DFT results

Ag2CdSnSe2Te2 in C2
functional: PBEsol
mean atomic volume: 30 Å3/atom

tetragonal ZrSi₃C₂Ge₂ in P4̄m2, #115
functional: PBEsol
mean atomic volume: 15 Å3/atom

trigonal RuNi₂Al₃ in P3̄m1, #164
functional: PBEsol
mean atomic volume: 12 Å3/atom

tetragonal SrCd₄Ge₃ in P4/mmm, #123
functional: PBEsol
mean atomic volume: 23 Å3/atom

tetragonal Sn₁₃C in I4̄m2, #119, at 2 GPa
functional: PBEsol
mean atomic volume: 30 Å3/atom

cubic strontium boride in Pm3̄m, #221
functional: WC
mean atomic volume: 10 Å3/atom

trigonal CsCaSbCl₆ in P312, #149, +1% biaxial strain in the (0001) plane
functional: PBEsol
mean atomic volume: 36 Å3/atom

monoclinic calcium disulphide in C2/c, #15
functional: HSE06
mean atomic volume: 22 Å3/atom

RuZn7 in Fm-3m
functional: r2SCAN
mean atomic volume: 14 Å3/atom

Ta2Ir in I4/mmm, -1% uniaxial strain along [001]
functional: MS2
mean atomic volume: 16 Å3/atom

VNbO4 in Cmmm
functional: r2SCAN
mean atomic volume: 11 Å3/atom

CuZnAs in P63mc
functional: r2SCAN
mean atomic volume: 18 Å3/atom